[DD-RSH-CAM with spin-orbit coupling] zirconium silicate (I41/amd, tetragonal): calculated excess of the smallest direct bandgap over the fundamental bandgap at the DD-RSH-CAM level = 0.32 eV
[DD-RSH-CAM with spin-orbit coupling] RbCu3S2 (C2/m, monoclinic): calculated excess of the smallest direct bandgap over the fundamental bandgap at the DD-RSH-CAM level = 0.06 eV
[DD-RSH-CAM] Ba3Ho2O6 (I4/mmm, tetragonal) (remark: 4f levels left out): calculated excess of the smallest direct bandgap over the fundamental bandgap at the DD-RSH-CAM level = 0.00 eV
[DD-RSH-CAM with spin-orbit coupling] PtGeS (Pca21, orthorhombic): calculated excess of the smallest direct bandgap over the fundamental bandgap at the DD-RSH-CAM level = 0.55 eV
[DD-RSH-CAM with spin-orbit coupling] SrZn4O5 (P63mc): calculated excess of the smallest direct bandgap over the fundamental bandgap at the DD-RSH-CAM level = 0.00 eV
[DD-RSH-CAM with spin-orbit coupling] BGGS (P1, triclinic): calculated excess of the smallest direct bandgap over the fundamental bandgap at the DD-RSH-CAM level = 0.09 eV
[DD-RSH-CAM with spin-orbit coupling] sodium yttrium pyrophosphate (P21/m, monoclinic): calculated excess of the smallest direct bandgap over the fundamental bandgap at the DD-RSH-CAM level = 0.00 eV
[DD-RSH-CAM with spin-orbit coupling] NaInGeSe4 (P21/c): calculated excess of the smallest direct bandgap over the fundamental bandgap at the DD-RSH-CAM level = 0.00 eV